Simulation summary

Crystal	Symmetry	Functional	Result
Ca$_3$Hf$_2$NbN$_6$	C2/m	r2SCAN	worst-axis resistivity scaling figure of merit ρ$_0$ × λ 26.1 ×10⁻¹⁶ Ω m²
Cu5Au2Zn4	C2/m	r2SCAN	worst-axis resistivity scaling figure of merit ρ$_0$ × λ 10.1 ×10⁻¹⁶ Ω m²
Hf$_4$Co$_4$Si$_7$	I4/mmm	r2SCAN	worst-axis resistivity scaling figure of merit ρ$_0$ × λ 44.5 ×10⁻¹⁶ Ω m²
LaPd6P4	P-6m2	r2SCAN	worst-axis resistivity scaling figure of merit ρ$_0$ × λ 26.1 ×10⁻¹⁶ Ω m²
Cr$_5$Se$_8$	C2/m	r2SCAN	worst-axis resistivity scaling figure of merit ρ$_0$ × λ 60.2 ×10⁻¹⁶ Ω m²; spin polarisation of the current 88 %
Sc$_4$HfZr$_3$	C2/m	r2SCAN	worst-axis resistivity scaling figure of merit ρ$_0$ × λ 14.2 ×10⁻¹⁶ Ω m²; spin polarisation of the current -6 %
La5In2Ge	Pbam	r2SCAN	worst-axis resistivity scaling figure of merit ρ$_0$ × λ 52.8 ×10⁻¹⁶ Ω m²
Zr$_2$Rh$_3$Zn$_2$	C2/m	r2SCAN	worst-axis resistivity scaling figure of merit ρ$_0$ × λ 19.1 ×10⁻¹⁶ Ω m²
CoP$_4$	P2$_1$/c	r2SCAN	worst-axis resistivity scaling figure of merit ρ$_0$ × λ 409 ×10⁻¹⁶ Ω m²
SrIrCu	Imma	r2SCAN	worst-axis resistivity scaling figure of merit ρ$_0$ × λ 25.5 ×10⁻¹⁶ Ω m²; spin polarisation of the current 4 %
MgPtSe$_2$	Immm	r²SCAN+rVV10	worst-axis resistivity scaling figure of merit ρ$_0$ × λ 553 ×10⁻¹⁶ Ω m²
La$_3$Rh$_2$Zn	P4/mmm	r2SCAN	worst-axis resistivity scaling figure of merit ρ$_0$ × λ 32.4 ×10⁻¹⁶ Ω m²
Pd$_2$AsSe$_3$	C2/m	r2SCAN	worst-axis resistivity scaling figure of merit ρ$_0$ × λ 34.7 ×10⁻¹⁶ Ω m²
V$_3$CoNi$_4$	I4/mmm	r2SCAN	worst-axis resistivity scaling figure of merit ρ$_0$ × λ 21.0 ×10⁻¹⁶ Ω m²; spin polarisation of the current -12 %
Ba$_2$AgAu$_6$Sn	C2/m	r2SCAN	worst-axis resistivity scaling figure of merit ρ$_0$ × λ 58.6 ×10⁻¹⁶ Ω m²
Mg3Ti3In2	Amm2	r2SCAN	worst-axis resistivity scaling figure of merit ρ$_0$ × λ 38.7 ×10⁻¹⁶ Ω m²; spin polarisation of the current -34 %